Crystal; System; Theory; Remark; Result
InGaZnO₄ in the amorphous state; "Ga atom (bonded to 5 O; 3.92 Å from the defect) at an O vacancy holding one H (charge -1; as H on metal; the missing O was bonded to 2 Ga and 1 Zn; nearest metals Ga at 1.6 Å, Zn at 1.6 Å, Ga at 1.9 Å, Zn at 3.6 Å and Ga at 3.8 Å)"; HSE06 on r2SCAN geometries; "such values missed their lab check; a learned potential made the glass; metals trap two of the electrons, and in HSE06 such forms are almost never as stable as charge +1; includes a lasting rearrangement of the glass"; C_Q (e²qQ/h) of ⁷¹Ga -17.0 MHz
(311) twin boundary in C11b WSi₂; -; r2SCAN + Landauer transport; "this method missed its lab check on pure metals' clean boundaries; sensitive to the cell, as the crystal has few channels; may not be converged"; "specific resistance 14.7 fΩ m²; average reflection probability R 66.4 %; Landauer conductance per unit area 0.04530 ×10¹⁵ S/m²"
the reaction AlH3Cl* → AlH3* + Cl* on Al/Ir-terminated IrAl(110); -; rev-vdW-DF2; -; "breaking Al-Cl bond distance at the TS 4.83 Å; abs(ν_imag) at the TS, rigid slab 57 cm^-1; Bader charge on the adsorbate in the transition state (net) 0.43 e; ΔE_ZPE‡ for the forward reaction -0.03 eV"
freestanding HfO₂ membrane with (101) faces and 8 cation layers, derived from the polar oIII polymorph (Pca2_1); polarized along c, with F⁻ adsorbates on the positive surface and fluorine substituted for oxygen on the negative, each at a coverage of 2 per 36 Å²; HSE06 on r2SCAN+rVV10 geometries; "not checked against measurements; it may have no barrier to the lower form; only metastable"; "vacuum level step across the film (positive-polarization side minus negative-polarization side) 0.57 eV; IE shift vs. bare film (from bulk E_v, avg. of both faces) 0.39 eV"